DFT results

ZnCdAs2O7 (space group P1) | LAK (remark: doubtful: it includes the strain energy of another functional's geometry) | energy of mixing from Zn2As2O7 and Cd2As2O7 in the P-1 structure: -2.360 meV/atom